First-principles data

formula	system	method	ionisation energy [eV]
alpha-gallium sesquioxide(10-11) slab	8.4 Å film	HSE06@PBE	8.74